Computed values

r²SCAN+rVV10 predicts that the (001) K<sub>3</sub>Sc<sub>4</sub>Te<sub>8</sub> surface in C2/m has a work function Φ of 6.23 eV.
DFT (r2SCAN) predicts that Mg<sub>3</sub>Al<sub>2</sub>Ge<sub>3</sub>P<sub>8</sub> in P-4 has a cell volume per atom of 21.6 Å^3/atom.